Hf3AlN (Cmcm) by r²SCAN -> Fermi-level density of states g(E_F) in the presence of SOC 0.47 per eV per atom, E_coh with spin-orbit coupling 6.34 eV atom⁻¹
Cs3GdV2O8 (P-3m1) by r²SCAN -> formation energy relative to the convex hull 0.0 meV/atom, crystal binding energy relative to isolated atoms 5.50 eV atom⁻¹, volumetric mass density 4.80 g/cc
C18H20N8O2Pd (P-1) by r2SCAN+rVV10 -> formation energy relative to the convex hull 208 meV/atom, crystal binding energy relative to isolated atoms 4.87 eV atom⁻¹, volumetric mass density 1.76 g/cc
Ag3SiCl2F6 (C2/m) by r²SCAN -> total magnetic moment per atom 0.08 Bohr magnetons per atom